Calculated properties

compound  symmetry  experimental value  functional  remark  net moment [μB/atom]
alpha-barium pentafluoroaluminate  -  -  DFT (r2SCAN)  -  0.0
CsSnF3  Pm-3m  -  r2SCAN+rVV10  -  0.0
ZnGa  #62  -  DFT (r2SCAN)  -  0.0
spinel cadmium indium selenide  -  -  hybrid DFT (HSE06)  -  0.0
TlPaO4  #115  -  DFT (PBEsol)  -  0.0
half-Heusler ZrNiPb  -  -  DFT (r2SCAN)  -  0.0
lithium hydride  #136  -  DFT (r2SCAN)  -  0.0
NbPdAu  #44  -  DFT (PBEsol)  -  0.0
r-boron monosulfide  #166  -  DFT (r2SCAN)  -  0.0
TaPtTe5  Cmcm  -  r2SCAN+rVV10  -  0.0
Ba2ScF7  #71  -  DFT (r2SCAN)  -  0.0
CsTlTi2O5  #8  -  DFT (r2SCAN)  -  0.0
Na3PoTe2  #63  -  r2SCAN+rVV10  -  0.0
La3GaO  #221  -  DFT (PBEsol)  -  0.0
Al2SeS4  #87  -  r2SCAN+rVV10  -  0.0
K2PtAs2S6  #147  -  DFT (r2SCAN)  -  0.0
thorium diselenide  #62  -  r2SCAN+rVV10  -  0.0
ZrZnAl  #74  -  DFT (r2SCAN)  the magnetic order is undecided  0.0
BaSbS3  #14  -  DFT (r2SCAN)  -  0.0
In3SeBr3  P21  -  r2SCAN+rVV10  -  0.0
zirconium monosilicide  #225  -  r2SCAN+rVV10  -  0.0
BaMg4Cd4  #139  -  DFT (PBEsol)  -  0.0
TiMo2  #139  -  r2SCAN+D4  -  0.0
NdN  Fm-3m  saturation moment per atom = 1.55 μB (NaCl type, 0 K)  r2SCAN+rVV10  4f moments left out  0.0
NaZn3ScO5  #156  -  hybrid DFT (HSE06)  -  0.0
RbOs2P2  #139  -  DFT (r2SCAN)  -  0.0
Nd2ThC3  #164  -  DFT (r2SCAN)  4f moments left out  0.3
Al4CS4  Cmc21  -  DFT (r2SCAN)  -  0.0
Ti4CNF4  P2/m  -  r2SCAN+rVV10  -  0.0
Ni3Zn5  #123  -  DFT (r2SCAN)  -  0.0
CaZrGeO5  #2  -  DFT (r2SCAN)  -  0.0
Ti2O3(C4O4)  #65  -  r2SCAN+rVV10  -  0.0